DFT results

| formula | space group | system | theory | result |
|---|---|---|---|---|
| Ba8CuPt15 | R-3m | - | DFT-HSE06 | mean density of states in a window of roughly ±0.4 eV centred on EF 0.352 states/eV per atom |
| YAg6Al4 | P-6m2 | Au(Ag) (11-fold site), 1 of 18 replaced | DFT-r2SCAN | mean density of states in a window of roughly ±0.4 eV centred on EF 0.321 states/eV per atom |
| Cr6CoRu | Pm-3 | - | DFT-r2SCAN | mean density of states in a window of roughly ±0.4 eV centred on EF 1.273 states/eV per atom |
| NbCo2 | Fd-3m | Cr(Nb), 1 of 8 replaced | DFT-PBEsol | mean density of states in a window of roughly ±0.4 eV centred on EF 1.468 states/eV per atom; spin polarization P close to the Fermi level -5.36 %; maximum site-projected spin moment 2.277 μ_B |
| NiSi2 | I4/mmm | -0.75% biaxial strain in the (001) plane | TPSS | mean density of states in a window of roughly ±0.4 eV centred on EF 0.291 states/eV per atom |
| Hf3PdNiAuAl3 | P3 | neutral Au(Al), 27-site supercell | DFT-r2SCAN | mean density of states in a window of roughly ±0.4 eV centred on EF 0.524 states/eV per atom |
| Ta2NbWS8 | P-6m2 | neutral H(i), 36-site supercell | r2SCAN+D3(BJ) | mean density of states in a window of roughly ±0.4 eV centred on EF 0.415 states/eV per atom |
| NbRhCoGa | I-4m2 | - | DFT-HSE06 | mean density of states in a window of roughly ±0.4 eV centred on EF 0.163 states/eV per atom; Voigt–Reuss–Hill shear modulus 95.85 GPa; modulus of elasticity (Hill average) 252.3 GPa; elastic stiffness c11 297.2 GPa; elastic stiffness c12 196.9 GPa; elastic stiffness c13 176.2 GPa |
| Cs2Cu2CrTe4 | C2/m | - | AM05 | mean density of states in a window of roughly ±0.4 eV centred on EF 0.449 states/eV per atom; spin polarization P close to the Fermi level 20.20 %; maximum site-projected spin moment 3.179 μ_B |
| FePt3 | P4/mmm | Hf(Fe), 1 of 8 replaced | DFT-PBEsol | mean density of states in a window of roughly ±0.4 eV centred on EF 0.885 states/eV per atom; spin polarization P close to the Fermi level -3.30 %; net magnetic moment of the simulation cell (spin only) 4.652 μ_B; maximum site-projected spin moment 3.332 μ_B |
| anti-ThCr2Si2-type La2BiO2 | - | Nb(Bi), 1 of 5 replaced | r2SCAN+SOC | mean density of states in a window of roughly ±0.4 eV centred on EF 0.339 states/eV per atom |
| Nb14VPt | P4/mmm | Ti substituting for Nb (site 1 of 5), 1 in 28 | r2SCAN+SOC | mean density of states in a window of roughly ±0.4 eV centred on EF 1.073 states/eV per atom |
| Sb3Se2 | C2/m | - | DFT-PBEsol | mean density of states in a window of roughly ±0.4 eV centred on EF 0.421 states/eV per atom |
| BaIn3Bi2 | C2/m | - | v2-sregTM | mean density of states in a window of roughly ±0.4 eV centred on EF 0.409 states/eV per atom |
| Co3Al3Si | R-3m | neutral Si(i), 28-site supercell | rMS-RPBEl | mean density of states in a window of roughly ±0.4 eV centred on EF 0.407 states/eV per atom; spin polarization P close to the Fermi level 7.66 %; maximum site-projected spin moment 0.587 μ_B |
| RuCoNi6Si8 | Pm | - | DFT-HSE06 | mean density of states in a window of roughly ±0.4 eV centred on EF 0.177 states/eV per atom |